First-principles data

We ran r2SCAN on HSE06 geometries on Al on Ga's site next to Mg on Ga's site in β-Ga2O3 (C2/m) (charge 0, spin 1/2, on the Ga site with 6 O at a mean 2.00 Å and the Ga site with 6 O at a mean 2.00 Å, about C1 symmetry, nucleus: O with 2 Ga at 1.81 to 1.82 Å and 1 Mg at 1.97 Å, 2.88 Å from the atom with the most spin) (remark: in a test radical the isotropic part was over 25% off the all-electron value) and found that its isotropic ¹⁷O hyperfine coupling a is -8.37 MHz and its axial ¹⁷O hyperfine coupling b (A∥ = a + 2b) is -9.48 MHz.

When the Hf-Mg pair (Hf_Al–Mg_Al) in corundum (alumina) (charge +1, spin 1/2, about C1 symmetry, nucleus: O with 3 Al at 1.84 to 2.02 Å and 1 Mg at 2.36 Å, with the most spin) is calculated with PBEsol on HSE06 geometries, the isotropic ¹⁷O hyperfine coupling a is -25.9 MHz, the axial ¹⁷O hyperfine coupling b (A∥ = a + 2b) is -67.4 MHz, the quadrupole coupling eQVzz/h of ¹⁷O is -6.43 MHz and the net spin on the atom (in its Voronoi cell) is 0.434 electrons.

When Ga on Zr's site next to Si on Zr's site in monoclinic ZrO2 (P21/c) (charge 0, spin 1/2, about C1 symmetry, nucleus: O with 1 Si at 1.64 Å, 1 Ga at 2.04 Å and 1 Zr at 2.19 Å, 4.25 Å from the atom with the most spin) is calculated with r2SCAN on HSE06 geometries (remark: a lower, rearranged state exists; in a test radical the isotropic part was over 25% off the all-electron value), the isotropic ¹⁷O hyperfine coupling a is -5.11 MHz and the axial ¹⁷O hyperfine coupling b (A∥ = a + 2b) is -4.82 MHz.

When the Al-Sc pair (Al_Mg–Sc_Mg) in B1 magnesium oxide (charge +1, spin 1/2, about C2v symmetry, nucleus: O with 1 Al at 1.93 Å, 4 Mg at 2.05 to 2.35 Å and 1 Sc at 2.20 Å, 2.2 Å from the atom with the most spin, mean of 2 alike) is calculated with DD-PBE0 on HSE06 geometries, the isotropic ¹⁷O hyperfine coupling a is -7.48 MHz, the axial ¹⁷O hyperfine coupling b (A∥ = a + 2b) is -3.20 MHz, the quadrupole coupling eQVzz/h of ¹⁷O is -1.36 MHz and the net spin on the atom (in its Voronoi cell) is 0.035 electrons.

When the Zn-vacancy pair (Zn_Ga–V_O) in IGZO (P2/m) (Ga and Zn ordered in rows, charge 0, spin 1/2, on the O site with 2 Ga and 2 Zn at a mean 1.99 Å, about Cs symmetry, nucleus: O with 1 Zn at 1.97 Å and 3 In at 2.17 to 2.18 Å, 1.97 Å from the atom with the most spin, mean of 2 alike) is calculated with r2SCAN on HSE06 geometries (remark: this charge is never the stable one; in a test radical the isotropic part was over 25% off the all-electron value), the isotropic ¹⁷O hyperfine coupling a is -47.0 MHz and the axial ¹⁷O hyperfine coupling b (A∥ = a + 2b) is -5.05 MHz.

We ran DD-PBE0 on HSE06 geometries on Cd on the Si site in alpha-quartz silica (P3₂21) (charge +1, spin 3/2, about C1 symmetry, nucleus: O with 1 Si at 1.67 Å and 1 Cd at 2.36 Å, 2.78 Å from the atom with the most spin, mean of 2 alike) (remark: a lower, rearranged state exists) and found that its isotropic ¹⁷O hyperfine coupling a is -20.2 MHz, its axial ¹⁷O hyperfine coupling b (A∥ = a + 2b) is -45.5 MHz, its quadrupole coupling eQVzz/h of ¹⁷O is -15.3 MHz and its net spin on the atom (in its Voronoi cell) is 0.922 electrons.

We ran PBEsol on HSE06 geometries on In on the Hf site in hafnium oxide (Pca2₁) (charge -2, spin 1/2, about C1 symmetry, nucleus: O with 3 Hf at 2.09 to 2.20 Å and 1 In at 2.41 Å, 2.41 Å from the atom with the most spin) (remark: this charge is never the stable one; the electron may be partly the host's own) and found that its isotropic ¹⁷O hyperfine coupling a is -35.9 MHz, its axial ¹⁷O hyperfine coupling b (A∥ = a + 2b) is -2.72 MHz, its quadrupole coupling eQVzz/h of ¹⁷O is -1.01 MHz and its net spin on the atom (in its Voronoi cell) is 0.034 electrons.

We ran r2SCAN on HSE06 geometries on the Al-vacancy pair (Al_Y–V_O) in cubic yttrium oxide (Ia3̄) (charge -1, spin 1/2, on the Y site with 6 O at a mean 2.28 Å, about C1 symmetry, nucleus: O with 4 Y at 2.24 to 2.34 Å, 6.18 Å from the atom with the most spin) (remark: in a test radical the isotropic part was over 25% off the all-electron value) and found that its isotropic ¹⁷O hyperfine coupling a is -9.29 MHz and its axial ¹⁷O hyperfine coupling b (A∥ = a + 2b) is -1.25 MHz.